Q: What does DFT (r2SCAN) give for YCuZnAs2 (P3m1)?
A: The electron effective mass is 0.41 m_e.